{"formula": "hydrogenated amorphous silicon carbide (a-SiC:H, 42 at.% H, Si40C44H60 cell)", "case": "reaction Si-CH3 + NH3 → Si-NH2 + CH4 of one molecule with one Si-CH3 bond, at one 1.89 Å bond picked as typical, with the attacked Si bonded to 4 C, and the leaving C to 3 H and 1 Si at angles of 111°, 111° and 112° to the bond, in the product", "xc": "r2SCAN+rVV10", "remark": "the glass is a bond-switching model", "Si–N distance (attacked atom to the molecule's N) [Å]": 1.74}